Computed values

Formula	Case	Method	Remark	Result
OH-covered a-HfO2 (6.7 per nm²)	recoil ejection of OH from the surface, T = 0 K, supercell area 1.19 nm², outward normal recoil of the whole OH species, with its O atom 1.41 Å deeper than the topmost atom and 2 O–Hf bonds to the surface	RPBE on r²SCAN geometries	not checked against measurements; a learned potential made the glass	frozen-geometry removal energy E_rem of neutral OH 5.86 eV
Si(111):H (1 H per top Si) + 0.9 HF/nm²	recoil ejection of H from the surface, primary knock-on atom H, 0.69 Å deeper than the outermost atom, 1 H–Si bond to the slab, directed along the normal toward vacuum, 1.15 nm² cell, 0 K	HSE06 on r²SCAN geometries	the same calculation in r2SCAN missed its lab check on differences between elements' cohesive energies	unrelaxed removal energy of neutral H (all atoms fixed) 3.45 eV